DFT results

DFT-PBE run on Ni6GaBi [Pmm2, no. 25] finished: volume = 12.8 Å³/atom
DFT-PBE run on anatase titanium(IV) oxide finished: energy relative to the Pnma structure = -9.87 meV/atom